At the r²SCAN + SOC level, electrons in HoHO (space group F-43m) shows an absolute Seebeck coefficient S(T = 900 K) at doping level N = 1e+18 cm⁻³ of -775 μV K⁻¹, an absolute Seebeck coefficient S(T = 900 K) at doping level N = 1e+19 cm⁻³ of -576 μV K⁻¹, an absolute Seebeck coefficient S(T = 900 K) at doping level N = 1e+20 cm⁻³ of -380 μV K⁻¹ and an absolute Seebeck coefficient S(T = 900 K) at doping level N = 1e+21 cm⁻³ of -202 μV K⁻¹. At the r²SCAN + SOC level, hole transport in Cd(C<sub>4</sub>H<sub>3</sub>N<sub>2</sub>Cl)<sub>2</sub>(SCN)<sub>2</sub> (space group #2) (remark: The holes are so heavy that they may hop rather than move in bands, which the calculation assumes) shows an absolute Seebeck coefficient S(T = 900 K) at doping level N = 1e+18 cm⁻³ of 782 μV K⁻¹, an absolute Seebeck coefficient S(T = 900 K) at doping level N = 1e+19 cm⁻³ of 584 μV K⁻¹, an absolute Seebeck coefficient S(T = 900 K) at doping level N = 1e+20 cm⁻³ of 385 μV K⁻¹ and an absolute Seebeck coefficient S(T = 900 K) at doping level N = 1e+21 cm⁻³ of 183 μV K⁻¹. According to HSE06 + SOC, electrons in TlAgI2 (space group I4/mcm) has an absolute Seebeck coefficient S(T = 900 K) at doping level N = 1e+18 cm⁻³ of -549 μV K⁻¹, an absolute Seebeck coefficient S(T = 900 K) at doping level N = 1e+19 cm⁻³ of -352 μV K⁻¹ and an absolute Seebeck coefficient S(T = 900 K) at doping level N = 1e+20 cm⁻³ of -168 μV K⁻¹. According to r²SCAN + SOC, hole transport in rock-salt holmium arsenide (remark: The undoped crystal's own electrons and holes change the coefficient by 10 μV/K or more up to 10²⁰ per cm³ at 300 K, up to 10²¹ at 600 K and up to 10²¹ at 900 K, and the second set's often at heavier doping and lower temperature too. Those values, of which some even have their sign reversed, hang on the overlap, and on giving electrons and holes the same relaxation time. r2SCAN can close a real gap. In the DFT code and without spin-orbit coupling, HSE06 gives these bands no gap) has an absolute Seebeck coefficient S(T = 900 K) at doping level N = 1e+18 cm⁻³ of -19 μV K⁻¹, an absolute Seebeck coefficient S(T = 900 K) at doping level N = 1e+19 cm⁻³ of -18 μV K⁻¹, an absolute Seebeck coefficient S(T = 900 K) at doping level N = 1e+20 cm⁻³ of -15 μV K⁻¹ and an absolute Seebeck coefficient S(T = 900 K) at doping level N = 1e+21 cm⁻³ of 28 μV K⁻¹. According to r²SCAN + SOC, electrons in NaAsF6 (space group Fm-3m) has an absolute Seebeck coefficient S(T = 900 K) at doping level N = 1e+18 cm⁻³ of -621 μV K⁻¹, an absolute Seebeck coefficient S(T = 900 K) at doping level N = 1e+19 cm⁻³ of -423 μV K⁻¹, an absolute Seebeck coefficient S(T = 900 K) at doping level N = 1e+20 cm⁻³ of -232 μV K⁻¹ and an absolute Seebeck coefficient S(T = 900 K) at doping level N = 1e+21 cm⁻³ of -78 μV K⁻¹. At the r²SCAN + SOC level, electron carriers in Ba<sub>3</sub>Ga<sub>4</sub>O<sub>9</sub> (space group #2) shows an absolute Seebeck coefficient S(T = 900 K) at doping level N = 1e+18 cm⁻³ of -516 μV K⁻¹, an absolute Seebeck coefficient S(T = 900 K) at doping level N = 1e+19 cm⁻³ of -320 μV K⁻¹ and an absolute Seebeck coefficient S(T = 900 K) at doping level N = 1e+20 cm⁻³ of -142 μV K⁻¹. According to HSE06 + SOC, hole transport in strontium molybdate (space group #63) has an absolute Seebeck coefficient S(T = 900 K) at doping level N = 1e+18 cm⁻³ of 863 μV K⁻¹, an absolute Seebeck coefficient S(T = 900 K) at doping level N = 1e+19 cm⁻³ of 665 μV K⁻¹, an absolute Seebeck coefficient S(T = 900 K) at doping level N = 1e+20 cm⁻³ of 467 μV K⁻¹ and an absolute Seebeck coefficient S(T = 900 K) at doping level N = 1e+21 cm⁻³ of 272 μV K⁻¹. According to HSE06 + SOC, hole transport in selenium(IV) oxide (space group #19) (remark: The holes are so heavy that they may hop rather than move in bands, which the calculation assumes) has an absolute Seebeck coefficient S(T = 900 K) at doping level N = 1e+18 cm⁻³ of 875 μV K⁻¹, an absolute Seebeck coefficient S(T = 900 K) at doping level N = 1e+19 cm⁻³ of 677 μV K⁻¹, an absolute Seebeck coefficient S(T = 900 K) at doping level N = 1e+20 cm⁻³ of 478 μV K⁻¹ and an absolute Seebeck coefficient S(T = 900 K) at doping level N = 1e+21 cm⁻³ of 278 μV K⁻¹. According to r²SCAN + SOC, electron carriers in strontium hexafluorotitanate (space group #225) (remark: The electrons are so heavy that they may hop rather than move in bands, which the calculation assumes) has an absolute Seebeck coefficient S(T = 900 K) at doping level N = 1e+18 cm⁻³ of -883 μV K⁻¹, an absolute Seebeck coefficient S(T = 900 K) at doping level N = 1e+19 cm⁻³ of -684 μV K⁻¹, an absolute Seebeck coefficient S(T = 900 K) at doping level N = 1e+20 cm⁻³ of -486 μV K⁻¹ and an absolute Seebeck coefficient S(T = 900 K) at doping level N = 1e+21 cm⁻³ of -285 μV K⁻¹. At the HSE06 + SOC level, electron carriers in monazite-type calcium selenate shows an absolute Seebeck coefficient S(T = 900 K) at doping level N = 1e+18 cm⁻³ of -555 μV K⁻¹, an absolute Seebeck coefficient S(T = 900 K) at doping level N = 1e+19 cm⁻³ of -358 μV K⁻¹ and an absolute Seebeck coefficient S(T = 900 K) at doping level N = 1e+20 cm⁻³ of -174 μV K⁻¹. According to HSE06 + SOC, electron carriers in barium trimolybdate (space group #14) has an absolute Seebeck coefficient S(T = 900 K) at doping level N = 1e+18 cm⁻³ of -723 μV K⁻¹, an absolute Seebeck coefficient S(T = 900 K) at doping level N = 1e+19 cm⁻³ of -524 μV K⁻¹, an absolute Seebeck coefficient S(T = 900 K) at doping level N = 1e+20 cm⁻³ of -326 μV K⁻¹ and an absolute Seebeck coefficient S(T = 900 K) at doping level N = 1e+21 cm⁻³ of -121 μV K⁻¹. At the r²SCAN + SOC level, electron carriers in barium aluminum tantalate (space group #225) shows an absolute Seebeck coefficient S(T = 900 K) at doping level N = 1e+18 cm⁻³ of -772 μV K⁻¹, an absolute Seebeck coefficient S(T = 900 K) at doping level N = 1e+19 cm⁻³ of -574 μV K⁻¹, an absolute Seebeck coefficient S(T = 900 K) at doping level N = 1e+20 cm⁻³ of -378 μV K⁻¹ and an absolute Seebeck coefficient S(T = 900 K) at doping level N = 1e+21 cm⁻³ of -193 μV K⁻¹. At the HSE06 + SOC level, hole transport in borcarite Ca<sub>4</sub>Mg[B<sub>4</sub>O<sub>6</sub>(OH)<sub>6</sub>](CO<sub>3</sub>)<sub>2</sub> (remark: The holes are so heavy that they may hop rather than move in bands, which the calculation assumes) shows an absolute Seebeck coefficient S(T = 900 K) at doping level N = 1e+18 cm⁻³ of 820 μV K⁻¹, an absolute Seebeck coefficient S(T = 900 K) at doping level N = 1e+19 cm⁻³ of 621 μV K⁻¹, an absolute Seebeck coefficient S(T = 900 K) at doping level N = 1e+20 cm⁻³ of 423 μV K⁻¹ and an absolute Seebeck coefficient S(T = 900 K) at doping level N = 1e+21 cm⁻³ of 228 μV K⁻¹. According to r²SCAN + SOC, electron carriers in In<sub>2</sub>GeS (space group #122) (remark: The undoped crystal's own electrons and holes change the coefficient by 10 μV/K or more up to 10¹⁸ per cm³ at 600 K and up to 10¹⁸ at 900 K, and the second set's often at heavier doping and lower temperature too. Those values hang on the gap, and on giving electrons and holes the same relaxation time. r2SCAN usually makes a gap too narrow. HSE06 gives these bands a gap of 0.70 eV) has an absolute Seebeck coefficient S(T = 900 K) at doping level N = 1e+18 cm⁻³ of -156 μV K⁻¹ and an absolute Seebeck coefficient S(T = 900 K) at doping level N = 1e+19 cm⁻³ of -116 μV K⁻¹. According to HSE06 + SOC, holes in PtSnS4 (space group P2/m) has an absolute Seebeck coefficient S(T = 900 K) at doping level N = 1e+18 cm⁻³ of 690 μV K⁻¹, an absolute Seebeck coefficient S(T = 900 K) at doping level N = 1e+19 cm⁻³ of 492 μV K⁻¹, an absolute Seebeck coefficient S(T = 900 K) at doping level N = 1e+20 cm⁻³ of 297 μV K⁻¹ and an absolute Seebeck coefficient S(T = 900 K) at doping level N = 1e+21 cm⁻³ of 132 μV K⁻¹. At the r²SCAN + SOC level, electrons in AlTaS4 (space group P2/m) (remark: The undoped crystal's own electrons and holes change the coefficient by 10 μV/K or more up to 10¹⁸ per cm³ at 300 K, up to 10¹⁹ at 600 K and up to 10²⁰ at 900 K, and the second set's often at heavier doping and lower temperature too. Those values hang on the gap, and on giving electrons and holes the same relaxation time. r2SCAN usually makes a gap too narrow. HSE06 gives these bands a gap of 0.55 eV) shows an absolute Seebeck coefficient S(T = 900 K) at doping level N = 1e+18 cm⁻³ of -89 μV K⁻¹, an absolute Seebeck coefficient S(T = 900 K) at doping level N = 1e+19 cm⁻³ of -109 μV K⁻¹, an absolute Seebeck coefficient S(T = 900 K) at doping level N = 1e+20 cm⁻³ of -181 μV K⁻¹ and an absolute Seebeck coefficient S(T = 900 K) at doping level N = 1e+21 cm⁻³ of -74 μV K⁻¹. According to r²SCAN + SOC, electron carriers in HfCuGe (space group #139) (remark: The undoped crystal's own electrons and holes change the coefficient by 10 μV/K or more up to 10²¹ per cm³ at 300 K, up to 10²¹ at 600 K and up to 10²¹ at 900 K, and the second set's often at heavier doping and lower temperature too. Those values, of which some even have their sign reversed, hang on the overlap, and on giving electrons and holes the same relaxation time. HSE06 gives these bands no gap) has an absolute Seebeck coefficient S(T = 900 K) at doping level N = 1e+18 cm⁻³ of 1 μV K⁻¹, an absolute Seebeck coefficient S(T = 900 K) at doping level N = 1e+19 cm⁻³ of 1 μV K⁻¹, an absolute Seebeck coefficient S(T = 900 K) at doping level N = 1e+20 cm⁻³ of 1 μV K⁻¹ and an absolute Seebeck coefficient S(T = 900 K) at doping level N = 1e+21 cm⁻³ of 2 μV K⁻¹. According to HSE06 + SOC, electron carriers in LiBeBO<sub>3</sub> (space group #2) has an absolute Seebeck coefficient S(T = 900 K) at doping level N = 1e+18 cm⁻³ of -602 μV K⁻¹, an absolute Seebeck coefficient S(T = 900 K) at doping level N = 1e+19 cm⁻³ of -405 μV K⁻¹, an absolute Seebeck coefficient S(T = 900 K) at doping level N = 1e+20 cm⁻³ of -220 μV K⁻¹ and an absolute Seebeck coefficient S(T = 900 K) at doping level N = 1e+21 cm⁻³ of -103 μV K⁻¹. According to HSE06 + SOC, hole transport in InGeO<sub>3</sub> (space group #15) has an absolute Seebeck coefficient S(T = 900 K) at doping level N = 1e+18 cm⁻³ of 776 μV K⁻¹, an absolute Seebeck coefficient S(T = 900 K) at doping level N = 1e+19 cm⁻³ of 578 μV K⁻¹, an absolute Seebeck coefficient S(T = 900 K) at doping level N = 1e+20 cm⁻³ of 380 μV K⁻¹ and an absolute Seebeck coefficient S(T = 900 K) at doping level N = 1e+21 cm⁻³ of 187 μV K⁻¹. At the HSE06 + SOC level, electron carriers in boron nitride (space group #194) shows an absolute Seebeck coefficient S(T = 900 K) at doping level N = 1e+18 cm⁻³ of -700 μV K⁻¹, an absolute Seebeck coefficient S(T = 900 K) at doping level N = 1e+19 cm⁻³ of -502 μV K⁻¹, an absolute Seebeck coefficient S(T = 900 K) at doping level N = 1e+20 cm⁻³ of -306 μV K⁻¹ and an absolute Seebeck coefficient S(T = 900 K) at doping level N = 1e+21 cm⁻³ of -132 μV K⁻¹. At the r²SCAN + SOC level, electron carriers in C<sub>4</sub>H<sub>7</sub>ClN<sub>2</sub>Na<sub>2</sub>O<sub>4</sub>S (space group #74) shows an absolute Seebeck coefficient S(T = 900 K) at doping level N = 1e+18 cm⁻³ of -715 μV K⁻¹, an absolute Seebeck coefficient S(T = 900 K) at doping level N = 1e+19 cm⁻³ of -516 μV K⁻¹, an absolute Seebeck coefficient S(T = 900 K) at doping level N = 1e+20 cm⁻³ of -318 μV K⁻¹ and an absolute Seebeck coefficient S(T = 900 K) at doping level N = 1e+21 cm⁻³ of -118 μV K⁻¹. According to r²SCAN + SOC, electron carriers in MgHg<sub>2</sub>Te<sub>3</sub> (space group #9) (remark: The undoped crystal's own electrons and holes change the coefficient by 10 μV/K or more up to 10¹⁸ per cm³ at 900 K, and the second set's often at heavier doping and lower temperature too. Those values hang on the gap, and on giving electrons and holes the same relaxation time. r2SCAN usually makes a gap too narrow. HSE06 gives these bands a gap of 0.77 eV) has an absolute Seebeck coefficient S(T = 900 K) at doping level N = 1e+18 cm⁻³ of -228 μV K⁻¹ and an absolute Seebeck coefficient S(T = 900 K) at doping level N = 1e+19 cm⁻³ of -147 μV K⁻¹. At the HSE06 + SOC level, hole transport in BaScF<sub>5</sub> (space group #15) (remark: The holes are so heavy that they may hop rather than move in bands, which the calculation assumes) shows an absolute Seebeck coefficient S(T = 900 K) at doping level N = 1e+18 cm⁻³ of 921 μV K⁻¹, an absolute Seebeck coefficient S(T = 900 K) at doping level N = 1e+19 cm⁻³ of 723 μV K⁻¹, an absolute Seebeck coefficient S(T = 900 K) at doping level N = 1e+20 cm⁻³ of 524 μV K⁻¹ and an absolute Seebeck coefficient S(T = 900 K) at doping level N = 1e+21 cm⁻³ of 327 μV K⁻¹. At the r²SCAN + SOC level, hole transport in tin(IV) sulfide (space group #166) shows an absolute Seebeck coefficient S(T = 900 K) at doping level N = 1e+18 cm⁻³ of 827 μV K⁻¹, an absolute Seebeck coefficient S(T = 900 K) at doping level N = 1e+19 cm⁻³ of 631 μV K⁻¹, an absolute Seebeck coefficient S(T = 900 K) at doping level N = 1e+20 cm⁻³ of 433 μV K⁻¹ and an absolute Seebeck coefficient S(T = 900 K) at doping level N = 1e+21 cm⁻³ of 241 μV K⁻¹.